Crystal; Symmetry; Case; Functional; Remark; Surface energy [J/m²]
orthorhombic TiTa(1 0 0); No. 65; 4.6 Å thick; r²SCAN; -; 2.2
tetragonal Rb4KI5(1 0 0); No. 139; 10.2 Å thick; PBEsol; -; 0.2
MgZrPtAg; F-43m; (110) surface, 9.3 Å film; SevenNet-0 (machine-learned potential); -; 1.0
hexagonal CaAs(10-10); No. 189; 11.3 Å thick; LDA; doubtful: it includes the strain energy of another functional's geometry; 1.0
tetragonal FePd8(1 0 0); No. 139; 8.2 Å thick; MEAM (force field); -; 1.8
orthorhombic In4AlP4Sb(1 0 0); No. 44; 8.4 Å thick; PET-OMat-S (machine-learned potential); -; 0.5
orthorhombic Cs2PdTe2(0 1 0); No. 71; 12.3 Å thick; HSEsol+SOC; doubtful: it includes the strain energy of another functional's geometry; 0.3
triclinic CsInBr3(0 1 0); No. 2; 7.5 Å thick; MS1; doubtful: it includes the strain energy of another functional's geometry; 0.1
monoclinic ZnAl3(0 1 0); No. 12; 4.2 Å thick; PBEsol; -; 1.1
orthorhombic Ti2N2O(0 1 0); No. 36; 6.0 Å thick; LDA; doubtful: it includes the strain energy of another functional's geometry; 1.6
hexagonal YbZnPb(10-10); No. 186; 16.3 Å thick; r²SCAN; doubtful; 1.1
monoclinic W4Mo3(1 1 0); No. 12; 13.0 Å thick; EAM (force field); -; 2.7
CoNiCu3Al5; P4mm; (110) surface, 6.2 Å film; PBEsol; -; 1.5
tetragonal RuPtNi2(1 0 0); No. 119; 5.4 Å thick; HSE06; doubtful: it includes the strain energy of another functional's geometry; 2.6
CaMg5Cu2; Immm; (010) surface, 12.3 Å film; LDA; doubtful: it includes the strain energy of another functional's geometry; 0.9
TaWO4; Pmn21; (100) surface, 5.5 Å film; PBEsol; -; 1.3
hexagonal Mg3La(0001); No. 194; 10.5 Å thick; PET-OMat-S (machine-learned potential); -; 0.7
2H-copper aluminum oxide(10-10); -; 7.4 Å thick; rigid-ion Morse (force field); -; 1.2
orthorhombic FeCo2B(0 1 0); No. 62; 6.5 Å thick; HSE06; doubtful: it includes the strain energy of another functional's geometry; 2.3
tetragonal CaPdPtGe2(1 0 0); No. 129; 6.5 Å thick; PBEsol; -; 1.1
orthorhombic K2PtSb2(0 1 0); No. 63; 14.5 Å thick; SCAN+rVV10; doubtful: it includes the strain energy of another functional's geometry; 0.3
V2GaC; P63/mmc; (11-20) surface, 4.4 Å film; GAM; doubtful: it includes the strain energy of another functional's geometry; 2.7
monoclinic Au3In2Bi2(1 1 0); No. 12; 4.1 Å thick; optB88-vdW; doubtful: it includes the strain energy of another functional's geometry; 0.7
orthorhombic Hg2Zn3S5(1 0 0); No. 44; 7.8 Å thick; BEEF-vdW; doubtful: it includes the strain energy of another functional's geometry; 0.3
tetragonal AgCuAl2S4(1 0 0); No. 121; 8.0 Å thick; r2SCAN+D3(BJ)-ATM; -; 1.4
tetragonal Co4Zn(1 1 0); No. 87; 11.8 Å thick; MACE-MPA-0 (machine-learned potential); -; 2.3
orthorhombic Sr2PdO4(0 1 0); No. 55; 14.6 Å thick; HSE06; -; 1.5
BaScSi; P4/nmm; (100) surface, 4.8 Å film; PBEsol; -; 0.8
orthorhombic MgHg2S3(1 0 0); No. 36; 18.4 Å thick; r²SCAN; -; 0.2
rhombohedral Au6AgSn8(10-11); No. 148; 13.1 Å thick; PET-OMat-S (machine-learned potential); -; 0.4
trigonal sodium bismuthide(0001); No. 165; 14.4 Å thick; LDA; doubtful: it includes the strain energy of another functional's geometry; 0.3
monoclinic GaAl2P2Sb(0 1 0); No. 8; 6.0 Å thick; optB86b-vdW; doubtful: it includes the strain energy of another functional's geometry; 0.9